Q: What does transition-state theory on RPBE//r2SCAN+rVV10 give for the etch step (*Si)3Si• + SF4(g) → (*Si)3SiF + SF3(g) (the dangling bond taking F from SF4) on H/Si(111) at a coverage of one H on every top-layer Si atom (1.15 nm² cell) (remark: r2SCAN+rVV10 missed its lab check on barriers; semilocal DFT tends to lower or remove radicals' barriers)?
A: The log10 of the rate of crossing the barrier in s⁻¹ (from the gas at 1 Torr, per free site, 25 °C) is -8.5, the log10 of the rate of crossing the barrier in s⁻¹ (from the gas at 1 Torr, per free site, 250 °C) is -4.1 and the log10 of the rate of crossing the barrier in s⁻¹ (from the gas at 1 Torr, per free site, 600 °C) is -1.5.

Task: estimate the transition-state theory on HSE06-D3(BJ)//r2SCAN+rVV10 result for the reaction O-Hf(OMe)3* + H2S → O-Hf(OMe)2(SH)* + MeOH (co-reactant's ligand exchange; following O-H* + Hf(OMe)4 → O-Hf(OMe)3* + MeOH; the grafted Hf is bonded to one O and one OH of the surface) on α-cristobalite SiO2(101) with 4.9 single Si-OH groups per nm² (1.63 nm² cell) (remark: r2SCAN+rVV10 missed its lab check on barriers; the products lie above the transition state).
Answer: log10 of the rate of crossing the barrier in s⁻¹ (from the gas at 1 Torr, per free site, 100 °C) 4.2, log10 of the rate of crossing the barrier in s⁻¹ (from the gas at 1 Torr, per free site, 200 °C) 3.7, log10 of the rate of crossing the barrier in s⁻¹ (from the gas at 1 Torr, per free site, 300 °C) 3.4, log10 of the rate of crossing the barrier in s⁻¹ (from the gas at 1 Torr, per free site, 400 °C) 3.2, log10 of the rate constant of crossing the barrier in s⁻¹ (from the adsorbed state, 100 °C) 9.3 and log10 of the rate constant of crossing the barrier in s⁻¹ (from the adsorbed state, 200 °C) 9.8

Task: estimate the transition-state theory on RPBE//r2SCAN+rVV10 result for the reaction H(g) + Cl* → HCl(g) (abstraction by a radical) at a surface Ge atom next to Ge on chlorine-covered silicon (001) 2×1 surface (2.36 nm² cell) (remark: r2SCAN+rVV10 missed its lab check on barriers).
Answer: log10 of the rate of crossing the barrier in s⁻¹ (from the gas at 1 Torr, per free site, 400 °C) 5.0, log10 of the rate of crossing the barrier in s⁻¹ (from the gas at 1 Torr, per free site, 600 °C) 5.3 and log10 of the rate of crossing the barrier in s⁻¹ (from the gas at 1 Torr, per free site, 800 °C) 5.5